Formula & Space group & Method & G-modulus [GPa] & E [GPa] \\
\hline
Rh$_3$MgGe$_2$ & Pnma & r2SCAN meta-GGA & 45 & 120 \\